DFT results

At the r2SCAN+rVV10 level, the etch step (*Ge)2(*SiH)GeH + H2O(g) + H2O(g) → (*Ge)2(*SiH)Ge(OH) + H2(g) + H2O(g) (H2O replacing H, with a second H2O as the proton's relay) on Si0.5Ge0.5(100)(2×1) with one H per dimer atom (A = 1.22 nm² per surface cell) (remark: one random arrangement of the alloy) shows a bond distance of the new Ge–O bond in the final state of 1.80 Å.